First-principles data

crystal & space group & method & enthalpy of formation [eV per atom] \\
\hline
TiNbVBi & #139 & OFR2 & 0.1 \\